{"compound": "AgCaSb", "space_group": "P-6m2", "method": "HSE06 hybrid DFT", "density of states within about 0.2 eV of the Fermi energy [states/eV per atom]": 0.087}
{"compound": "Al4Se4TeS", "space_group": "Pmm2", "system": "-3% biaxial strain in the (100) plane", "method": "mBJ", "directional harmonic mean hole mass ⟨1/mh*⟩⁻¹ [m_e]": 1.775}